When CuTaS₃ [Amm2] is calculated with PET-OMat-S (machine-learned potential), the E_f is -0.43 eV per atom.